Computed values

With r2SCAN+rVV10, we obtain for monoclinic Cs4NpBr7 (C2/m, #12) a nearest-neighbour Np–Br distance of 2.84 Å and a nearest-neighbour Cs–Br distance of 3.47 Å.
With r²SCAN, we obtain for tetragonal Ca5Mg4 (I4/mmm, #139) a Mg–Mg nearest-neighbor distance of 3.14 Å, a nearest-neighbour Ca–Mg distance of 3.46 Å and a Ca–Ca nearest-neighbor distance of 3.48 Å.
Calculations on orthorhombic CeFeO3 with r2SCAN+U yield a nearest-neighbour Fe–O distance of 2.01 Å and a nearest-neighbour Ce–O distance of 2.37 Å.
With r²SCAN, we obtain for monoclinic Sr3In3Ga (C2/m, #12) a nearest-neighbour In–Ga distance of 2.79 Å, an In–In nearest-neighbor distance of 3.06 Å, a nearest-neighbour Sr–Ga distance of 3.41 Å and a nearest-neighbour Sr–In distance of 3.45 Å.
With r²SCAN, we obtain for monoclinic Eu2Mg(BO3)2 (C2/m, #12) a nearest-neighbour B–O distance of 1.37 Å, a nearest-neighbour Mg–O distance of 2.07 Å and a nearest-neighbour Eu–O distance of 2.57 Å.
Calculations on monoclinic Ba6SbAs2P (P21/c, #14) with r2SCAN+rVV10 yield a nearest-neighbour Ba–P distance of 3.10 Å, a nearest-neighbour Ba–As distance of 3.23 Å and a nearest-neighbour Ba–Sb distance of 3.34 Å.
With r²SCAN, we obtain for orthorhombic La3Au4Ga4 (Immm, #71) a nearest-neighbour Au–Ga distance of 2.56 Å and a nearest-neighbour La–Au distance of 3.28 Å.
With r²SCAN, we obtain for monoclinic Y2CuGe (P21/m, #11) a nearest-neighbour Cu–Ge distance of 2.59 Å and a nearest-neighbour Y–Cu distance of 2.92 Å.